Computed values

cadmium tin diphosphide (CdSnP₂) in R3m; r2SCAN+rVV10; modulus of elasticity in shear 25 GPa; Young's modulus (Y) 66 GPa
LaMgAlSiN₄ in P3₁; DFT (r2SCAN); net spin moment 0.00 Bohr magnetons per atom
CaPaBi2 in R-3m; DFT (r2SCAN); average volume per atom 34.0 Å³/atom
Na₁₀TaGaP₆ in P2₁; DFT (r2SCAN); bulk modulus 33 GPa
Bi₂OsO₆ in P4₂/mnm; DFT (r2SCAN); calculated Eg 0.00 eV
Y₃Ni in C2/m; DFT (r2SCAN); bulk modulus 49 GPa
ordered Ba₀.₅Sr₁.₅GaNbO₆(110) in Ibam; DFT (r2SCAN); E_surf 1.26 J/m²
BaTa₂Se₄ in Pbcm, carriers: electrons; HSE06 with spin-orbit coupling where it matters, over all directions; CBM effective mass 0.80 m_0
Zn₂BeS₃(301̄) in Cc; r2SCAN+rVV10; E_surf 0.67 J/m²
PtTe in P6₃/mmc; DFT (r2SCAN); E_f -0.19 eV atom⁻¹
Ga₂GeTe₄ in R3̄m; r2SCAN+rVV10; mass per unit volume 5.55 g/cm3; energy relative to the most stable decomposition products 57 meV atom⁻¹; cohesive energy 3.11 eV atom⁻¹; DOS at EF 0.03 per eV per atom
Hg₂GeTe₃Se in P4̄, Cu in an interstitial position (Cuᵢ); DFT (r2SCAN); net spin moment change of the simulation cell after inserting one copper atom 0.00 μB